formula & symmetry & system & method & remark & result \\
\hline
elementary step IrH(CO)₃* + H* → Ir(CO)₃* + H₂* on Ir(111) & - & - & non-spin-polarized r2SCAN+rVV10//rev-vdW-DF2 & the same calculation in rev-vdW-DF2 missed its lab check; these minima needn't be the lowest & forward activation energy from the local minimum immediately preceding the transition state 1.086 eV; reverse activation energy relative to the adjacent product-side local minimum 0.078 eV \\
Si dangling bond (backed by two Si and one O) near the interface of SiO2 on Si(001) under 1.5% biaxial tension & - & 0.7 Å into the Si from interface 2, total charge 0, reaction: Si• + H2 → Si-H + H & r2SCAN + harmonic transition-state theory & one path at one site in one model; the released atom ends up bonded, not free; only H's modes are counted; no tunnelling; the same calculation in HSE06 missed its lab check & deuterium kinetic isotope effect (kH/kD) on the forward rate constant at 125 °C 4.7; deuterium kinetic isotope effect (kH/kD) on the forward rate constant at 400 °C 2.9; kinetic isotope effect on the reverse rate constant, kH/kD, at 125 °C 4.0; kinetic isotope effect on the reverse rate constant, kH/kD, at 400 °C 2.3 \\
anatase (TiO₂) & - & Fe_Ti center, charge +1, spin 3/2, about D2d symmetry, nucleus: Ti with 6 O at 1.88 to 2.01 Å, 3.04 Å from the atom with the most spin, mean of 4 alike & HSE & a lower, rearranged state exists & N↑ − N↓ in the atom's Voronoi cell 0.004 electrons; local s-channel spin population (PAW-sphere projection) 0.001 electrons; p-orbital spin population in the atom's PAW sphere 0.001 electrons; Nd↑ − Nd↓ in the atom's PAW sphere 0.003 electrons \\
PF adsorbed on Al/Ir-terminated IrAl(110) & - & - & RPBE//rev-vdW-DF2 & the same calculation in rev-vdW-DF2 missed its lab check; an adsorbate has partly split & formation energy relative to HF(g), PH₃(g) and H₂(g) -1.42 eV \\
4H-SiC(0001), with one H on each top Si atom, after adsorbing 2.0 O per nm² & - & removal of one surface atom as SiO(g), 0.98 nm² slab cell & RPBE//r2SCAN+rVV10 & not checked against measurements; a rebuilt layer, which a real surface needn't reach; an upper bound; on the hexagonally stacked one of this polytype's two terraces & removal energy of the most easily removed site found, with surface species providing any ligands 5.78 eV \\
ZnInGaO4 & R3m & vacancy on O's site, ordered model, (3 Ga + 1 Zn)-coordinated O site, neutral & GGA-PBEsol & its small supercell probably lowers the symmetry; a lower structure may have been missed; this charge state may not be the stable one & distance from the vacancy site to its 3 nearest Ga neighbors 1.81 Å; distance from the vacancy to the nearest Zn atom 2.61 Å \\
CH₂CC* → CHCC* + H* on Ru(101̄5) & - & - & optB88-vdW//rev-vdW-DF2 & not checked against measurements & reaction energy relative to isolated adsorbed species, without coadsorbate interactions 0.21 eV \\
a-Ga-Zn-O (cation ratio Ga:Zn = 5:1) & - & H atom (neighbours Ga at 1.71 Å (which has 3 O), Ga at 1.78 Å (4 O); nearest O at 2.44 and 2.48 Å) at an O vacancy holding one H (charge 0; as H on metal; the missing O was bonded to 3 Ga; nearest metals Ga at 1.6 Å, Ga at 1.8 Å, Ga at 2.0 Å, Ga at 3.5 Å and Ga at 3.5 Å) & r²SCAN & a learned potential made the glass; the structure isn't a minimum in HSE06; this form is never the stable one in HSE06 & l = 0 component of the spin population in the atom's PAW augmentation sphere 0.069 electrons \\
the gas-phase insertion WH2Cp2 + SiH2 → WH(SiH3)Cp2 & - & - & ωB97X-D3(BJ) & - & entropy change of the reaction at 298 K and 1 bar -157.6 J/(mol K); change in zero-point energy on reaction 16.5 kJ/mol \\
ZrRhP & Pnma & r2SCAN structure, axes b < a < c & LAK + Boltzmann transport with a constant mean free path & not checked against measurements; its Fermi surface is small, so slight doping could change this greatly & orbital MR (B ⊥ I, Bλ = 100 T nm, three-axis average) 7.3 %; orbital MR (B ⊥ I, Bλ = 1000 T nm, three-axis average) 280 %; longitudinal orbital magnetoresistance Δρ/ρ at Bℓ = 100 T nm, averaged over three axes 1.3 %; longitudinal orbital magnetoresistance Δρ/ρ at Bℓ = 1000 T nm, averaged over three axes 16 % \\
hydroxyl-covered monoclinic ZrO₂(1̄11) with a bridging OH density of 4.5 × 10¹⁴ cm⁻² & - & C atom (in C5H9O2; bonded to 2 O and C) of reacted tBuCOOH (split into C5H9O2 (on Zr) and H (on O)), surface concentration Γ = 0.75 nm⁻² & PBEsol ΔSCF on r2SCAN+rVV10 geometries & not checked against measurements; other products may be lower; less sure, as electrons probably drifted into a level that the hole pulls down & core-level C 1s binding-energy shift (relative to C bonded to 2 O and C in gaseous tBuCOOH) -1.56 eV \\
vacant O site near the boundary between Al₂O₃ and Al₀.₂₅Ga₀.₇₅N(0001) & - & 1.1 Å into the amorphous Al2O3 from interface 1, the Ga face, (0001), of Al0.25Ga0.75N against Al2O3, total charge +1, reaction: H in the O vacancy → the vacancy + H on a nearby anion & r²SCAN & one path at one site in one model; the products have a lower arrangement; only H's modes are counted, with one too many at the saddle; not checked against measurements & zero-point energy correction to the forward activation energy, with hydrogen 0.110 eV; ΔE_ZPE‡ (forward, D) 0.078 eV; ZPVE correction to the reverse reaction barrier with H -0.027 eV; ZPE correction to the reverse activation energy (D) -0.019 eV; ZPE correction to the reaction energy (H) 0.137 eV; zero-point vibrational energy (ZPVE) correction to the energy of reaction, deuterium case 0.097 eV \\